Simulation summary

compound, space group, theory, remark, energy difference ΔE with respect to the fluorite structure [meV atom⁻¹]
anatase HfO2, I41/amd, DFT (r2SCAN), doubtful: it includes the strain energy of another functional's geometry, -67.09